Calculations on monoclinic LiGe₂O₂(AsO₄) (space group No. 15) with r2SCAN yield an n-type DOS effective mass of 2.6 m0, an effective DOS Nc (T = 300 K) of 1e+20 cm^-3, a spacing of the two lowest CBs of 0.60 eV, a hole effective mass of 2.7 m0, a density-of-states mass md* for holes of 4.7 m0 and a valence-band effective DOS at 300 K of 2.5e+20 cm^-3.
Calculations on rhombohedral Cu₆Hg₃As₄S₁₂ (space group No. 146) with r2SCAN yield an n-type DOS effective mass of 0.15 m0, an effective DOS Nc (T = 300 K) of 1.5e+18 cm^-3, a spacing of the two lowest CBs of 0.95 eV, a hole effective mass of 0.78 m0, a density-of-states mass md* for holes of 1.5 m0 and a valence-band effective DOS at 300 K of 4.8e+19 cm^-3.